First-principles data

| Crystal | Symmetry | Theory | Formation energy [eV/atom] |
|---|---|---|---|
| Zn$_{15}$SnSi$_{8}$O$_{32}$ | P1, triclinic | r2SCANh | -2.24 |
| Fe$_{13}$Ga$_{3}$ | Amm2, orthorhombic | r2SCAN meta-GGA | -0.08 |
| LiY16Si31 | Fmm2 | r2SCAN meta-GGA | -0.57 |
| Rb$_{2}$AgLuF$_{6}$ | I4/m, tetragonal | r2SCAN meta-GGA | -3.18 |
| Na$_{2}$CdTe$_{2}$ | Ibam, orthorhombic | r2SCAN meta-GGA | -0.89 |
| ThMoSn$_{2}$ | Pnma, orthorhombic | r2SCAN+rVV10 | -0.15 |
| Zr$_{2}$MoPd | P4/mmm, tetragonal | r2SCAN+rVV10 | -0.41 |
| ZrGeSi | Cmcm | r2SCAN meta-GGA | -0.65 |
| CsTl$_{3}$Se$_{2}$ | C2/m, monoclinic | r2SCAN meta-GGA | -0.69 |
| K3BiO3 | I-43m | HSE06+D3 | -1.47 |
| La$_{4}$RhSi$_{5}$O$_{18}$ | P1, triclinic | r2SCAN meta-GGA | -3.03 |
| TiMo$_{3}$As$_{4}$ | Pm, monoclinic | r2SCAN meta-GGA | -0.47 |